DFT results

crystal & space group & case & functional & remark & result \\
\hline
β-Si3N4 & P63/m & Mg on Si's site next to Ti on Si's site, charge -2 & DFT-r2SCAN & such values missed their lab check & initial-state Si 2p binding-energy shift from the perfect crystal (one atom 3.9 Å from the defect's centre, the higher in value of 2 sorts there) -0.94 eV; initial-state Si 2p binding-energy shift from the perfect crystal (one atom 4.1 Å from the defect's centre) -0.78 eV; initial-state N 1s binding-energy shift from the perfect crystal (one atom 4.4 Å from the defect's centre) -0.42 eV \\
4H-SiC & P63mc & Mg on Si's site next to interstitial C, 4H polytype, charge -2, on the Si site with 4 C at 1.88 to 1.89 Å and the C site with 4 Si at 1.88 to 1.90 Å & DFT-r2SCAN & such values missed their lab check; the frozen core may make Si's shifts 10 to 20% too large & initial-state Si 2p binding-energy shift from the perfect crystal (one atom 2.4 Å from the defect's centre) -1.02 eV; initial-state Si 2p binding-energy shift from the perfect crystal (one atom 2.5 Å from the defect's centre) -1.14 eV; initial-state Si 2p binding-energy shift from the perfect crystal (one atom 2.9 Å from the defect's centre) -1.11 eV; initial-state Si 2p binding-energy shift from the perfect crystal (one atom 3.6 Å from the defect's centre) -0.62 eV; initial-state Si 2p binding-energy shift from the perfect crystal (one atom 3.7 Å from the defect's centre) -0.93 eV; initial-state Si 2p binding-energy shift from the perfect crystal (one atom 3.9 Å from the defect's centre, the lower in value of 2 sorts there) -0.89 eV \\